MnNa₂Cl₄ (Pbam); WC+U; net moment 0.7 μB/atom
ZnCdSiO₄ (I2₁2₁2₁), P_O defect (site 2 of 2), 1 in 16; HSE06 hybrid DFT; calculated widest gap near the Fermi level 2.150 eV; calculated gap between filled and empty levels 2.150 eV; net spin moment of the cell 1 μB; largest spin moment on one atom 0.364 μB
NaHS, (100) thin film, about 11 Å thick (on the ordered crystal's own axes), with Ag for the outermost Na; HSE06@PBE; electron affinity 3.6 eV
KCsSe (F4̄3m); SevenNet-0 (machine-learned potential) (remark: without LO-TO splitting); top optical phonon 79 cm-1
wurtzite MgO (P63mc), N substituting for O, 4.17% N; HSE06 hybrid DFT; calculated gap between filled and empty levels 2.672 eV; net spin moment of the cell 1 μB; largest spin moment on one atom 0.536 μB
GaAlCdS₄ (I4̄); PET-OMAD-S (machine-learned potential); energy of formation -0.8 eV/atom
ScGaN2 (P3m1), (11-20) surface, 5.1 Å film; DFT (PBE); surface energy 1.4 J/m2
Si8Ge7C (Pm); GFN1-xTB (tight binding); volume 22 Å³/atom